Computed values

Within r²SCAN+rVV10, MoF6 on clean InP(110) (coverage 0.68 × 10¹⁴ cm⁻², molecular state) is found to have a shortest bond from adsorbate Mo to surface P of 2.72 Å and a largest change in Mo-F bond length on adsorption of 0.131 Å.